Task: estimate the r2SCAN+rVV10 shifted to the HSE06 gap result for GdErCl6 (C2) (remark: 4f levels left out).
Answer: direct-transition absorption onset at α = 1 × 10⁴ cm⁻¹ 6.08 eV, theoretical onset energy in excess of the band gap Eg 0.30 eV, direct-transition absorption onset at α = 10 × 10⁴ cm⁻¹ 7.10 eV, α_direct at λ = 589 nm 0.00 per μm and theoretical maximum power conversion efficiency of a 0.5 μm thick solar cell from direct absorption 0.0 %

Q: What does r2SCAN+rVV10 shifted to the HSE06 gap give for KHICl (Pm, no. 6)?
A: The direct-transition absorption onset at α = 1 × 10⁴ cm⁻¹ is 5.15 eV, the theoretical onset energy in excess of the band gap Eg is 0.16 eV, the direct-transition absorption onset at α = 10 × 10⁴ cm⁻¹ is 5.84 eV, the α_direct at λ = 589 nm is 0.00 per μm and the theoretical maximum power conversion efficiency of a 0.5 μm thick solar cell from direct absorption is 0.0 %.

Q: What does r2SCAN+rVV10 shifted to the HSE06 gap give for C14H18Br2N2Pd (P-1, no. 2)?
A: The direct-transition absorption onset at α = 1 × 10⁴ cm⁻¹ is 4.09 eV, the theoretical onset energy in excess of the band gap Eg is 0.40 eV, the direct-transition absorption onset at α = 10 × 10⁴ cm⁻¹ is 4.73 eV, the α_direct at λ = 589 nm is 0.00 per μm and the theoretical maximum power conversion efficiency of a 0.5 μm thick solar cell from direct absorption is 0.1 %.

Q: What does r2SCAN shifted to the HSE06 gap give for GdOCl (P4/nmm, no. 129)?
A: The direct-transition absorption onset at α = 1 × 10⁴ cm⁻¹ is 6.31 eV, the theoretical onset energy in excess of the band gap Eg is 0.16 eV, the direct-transition absorption onset at α = 10 × 10⁴ cm⁻¹ is 6.51 eV, the α_direct at λ = 589 nm is 0.00 per μm and the theoretical maximum power conversion efficiency of a 0.5 μm thick solar cell from direct absorption is 0.0 %.

Task: estimate the r2SCAN+rVV10 shifted to the HSE06 gap result for C6H7N3OS (P-1, no. 2).
Answer: direct-transition absorption onset at α = 1 × 10⁴ cm⁻¹ 3.11 eV, theoretical onset energy in excess of the band gap Eg 0.03 eV, direct-transition absorption onset at α = 10 × 10⁴ cm⁻¹ 3.18 eV, α_direct at λ = 589 nm 0.00 per μm and theoretical maximum power conversion efficiency of a 0.5 μm thick solar cell from direct absorption 3.4 %

Task: estimate the r2SCAN shifted to the HSE06 gap with spin–orbit coupling result for Ba2BiNbO6 (R-3).
Answer: direct-transition absorption onset at α = 1 × 10⁴ cm⁻¹ 2.83 eV, theoretical onset energy in excess of the band gap Eg 0.03 eV, direct-transition absorption onset at α = 10 × 10⁴ cm⁻¹ 3.40 eV, α_direct at λ = 589 nm 0.00 per μm and theoretical maximum power conversion efficiency of a 0.5 μm thick solar cell from direct absorption 6.3 %

Task: estimate the r2SCAN shifted to the HSE06 gap result for Fr3Mg2F7 (I4/mmm, no. 139).
Answer: direct-transition absorption onset at α = 1 × 10⁴ cm⁻¹ 7.61 eV, theoretical onset energy in excess of the band gap Eg 0.13 eV, direct-transition absorption onset at α = 10 × 10⁴ cm⁻¹ 8.83 eV, α_direct at λ = 589 nm 0.00 per μm and theoretical maximum power conversion efficiency of a 0.5 μm thick solar cell from direct absorption 0.0 %

Task: estimate the r2SCAN shifted to the HSE06 gap result for Li2EuHfF8 (I-4, no. 82).
Answer: direct-transition absorption onset at α = 1 × 10⁴ cm⁻¹ 3.21 eV, theoretical onset energy in excess of the band gap Eg 0.02 eV, direct-transition absorption onset at α = 10 × 10⁴ cm⁻¹ 3.24 eV, α_direct at λ = 589 nm 0.00 per μm and theoretical maximum power conversion efficiency of a 0.5 μm thick solar cell from direct absorption 1.1 %

Task: estimate the r2SCAN shifted to the HSE06 gap result for AgGa(SeO4)2 (C2/m).
Answer: direct-transition absorption onset at α = 1 × 10⁴ cm⁻¹ 3.92 eV, theoretical onset energy in excess of the band gap Eg 0.70 eV, direct-transition absorption onset at α = 10 × 10⁴ cm⁻¹ 5.36 eV, α_direct at λ = 589 nm 0.00 per μm and theoretical maximum power conversion efficiency of a 0.5 μm thick solar cell from direct absorption 0.4 %

Q: What does r2SCAN shifted to the HSE06 gap give for Sr2GdNbO6 (P2_1/c, no. 14)?
A: The direct-transition absorption onset at α = 1 × 10⁴ cm⁻¹ is 4.91 eV, the theoretical onset energy in excess of the band gap Eg is 0.19 eV, the direct-transition absorption onset at α = 10 × 10⁴ cm⁻¹ is 5.34 eV, the α_direct at λ = 589 nm is 0.00 per μm and the theoretical maximum power conversion efficiency of a 0.5 μm thick solar cell from direct absorption is 0.0 %.

Q: What does r2SCAN+rVV10 shifted to the HSE06 gap give for C5H8N4O (P2_1/c, no. 14)?
A: The direct-transition absorption onset at α = 1 × 10⁴ cm⁻¹ is 5.17 eV, the theoretical onset energy in excess of the band gap Eg is 0.03 eV, the direct-transition absorption onset at α = 10 × 10⁴ cm⁻¹ is 5.32 eV, the α_direct at λ = 589 nm is 0.00 per μm and the theoretical maximum power conversion efficiency of a 0.5 μm thick solar cell from direct absorption is 0.0 %.

Task: estimate the r2SCAN shifted to the HSE06 gap result for CuHgH2F6 (P2_1/c, no. 14).
Answer: direct-transition absorption onset at α = 1 × 10⁴ cm⁻¹ 5.02 eV, theoretical onset energy in excess of the band gap Eg 0.84 eV, direct-transition absorption onset at α = 10 × 10⁴ cm⁻¹ 6.28 eV, α_direct at λ = 589 nm 0.00 per μm and theoretical maximum power conversion efficiency of a 0.5 μm thick solar cell from direct absorption 0.0 %